We ran BLYP on Ti₅Mn₄Co (No. 123) (remark: doubtful: it includes the strain energy of another functional's geometry) and found that its formation energy from the elements is -0.32 eV per atom.

We ran r²SCAN-L on a W dopant on a Ti site (site 2 of 3) in Ti₄Mo₃Al₉ (No. 123) (1 in 8) and found that its electronic density of states near the Fermi level (within about 0.4 eV) is 0.602 states/eV per atom.

When a neutral Zn vacancy defect (site 1 of 8) in ordered ZnS₀.₃₇₅Te₀.₆₂₅ (No. 6) (32-atom cell, from the pure elements) is calculated with r2SCAN meta-GGA, the E_f is 2.54 eV.

When an Au dopant on a Pt site (site 3 of 4) in Mg₂RuPt₉ (No. 123) (1 in 18) is calculated with HSE06 hybrid DFT (remark: doubtful: it includes the strain energy of another functional's geometry), the substitutional energy is 0.42 eV.

When L12 TaCo₃ is calculated with DFT-LDA, the electronic density of states near the Fermi level (within about 0.4 eV) is 1.119 states/eV per atom.

When neutral interstitial Po in SrPtPoO₆ (No. 149) (27-atom cell) is calculated with r²SCAN0, the calculated maximum gap around the Fermi energy is 2.101 eV and the calculated HOMO-LUMO gap is 2.101 eV.

When Cu3Au-type Pt₃Sn is calculated with revTPSS, the electronic density of states near the Fermi level (within about 0.4 eV) is 0.345 states/eV per atom.

When a neutral Ga-on-Sc antisite defect (site 1 of 2) in ScGaO₃ (No. 146) (40-atom cell, from the pure elements) is calculated with PET-OMat-S+D3(BJ) (machine-learned potential), the E_f is 4.00 eV.

We ran HSE06 hybrid DFT on a Mn₂Ga₃(110) slab (No. 83) (8.5 Å film) and found that its largest single-site spin moment (m_max) is 4.349 Bohr magnetons.

When a CdHg₄SSe₄(100) slab (No. 119) (6.4 Å film) is calculated with r2SCAN meta-GGA, the surface energy σ is 0.26 J/m^2.

When a Ba₃LaAg₄(110) slab (No. 123) (11.1 Å film) is calculated with MACE-MPA-0 (machine-learned potential), the surface energy σ is 0.40 J/m^2.

We ran DFT (PBEsol) on a neutral Sn-on-Pb antisite defect (site 1 of 2) in Pb₂CdSnS₄ (No. 25) (32-atom cell) and found that its calculated HOMO-LUMO gap is 0.000 eV.